First-principles data

compound	space group	system	theory	remark	net spin moment [μB/atom]	measured
Li6CoB4O10	P-1	-	PBE+U	-	0.1	-
L12 PtNi3	Pm-3m	-	r²SCAN	-	0.7	saturation moment per atom = 0.38 μB (Cu3Au type (L1_2), ordered, annealed, ordered; extrapolated to 0 K)
BaMn₂HfO₆	#146	-	GGA-PBE	-	0.2	-
CoNi₃B₂	#42	-0.75% biaxial strain in the (001) plane	DFT-LDA	-	0.1	-
MnBi2Te4	R-3m	+4.5% uniaxial strain along [11-20]	DFT-LDA	not the ground state	0.7	-
VSe	#225	started as rocksalt	SCAN	not the ground state	1.5	-
Ti₂NbVO₈	#47	-2% biaxial strain in the (100) plane	GGA-PBEsol	-	0.1	-
Mn₂Rh₂SbIn₃	#6	on the lattice of Mn2Rh2SbBi3	RPBE	-	0.0	-
MoFe₂B₄	#71	+1.5% biaxial strain in the (100) plane	GGA-PBE	-	0.2	-
VO2(B)	C2/m	+4.5% shear strain between [010] and [100]	GGA-PBE	-	0.3	-
CaCr₂PAs	#107	-	DFT-LDA	-	0.5	-
RbFeO₂	#33	-	PBE+U	-	0.0	-
Ba₂RuNbO₆	#123	at 7.5 GPa	HSEsol	-	0.1	-
ordered Sr₀.₅Ca₀.₅MnO₃	#123	-	GGA-PBEsol	not the ground state	0.6	-
Mn₂P₂O₇	#14	-0.8% biaxial strain in the (001) plane	DFT-LDA	not the ground state	0.9	-
Ba4AlFeNb2O12	Amm2	-	PBEsol+U	-	0.2	-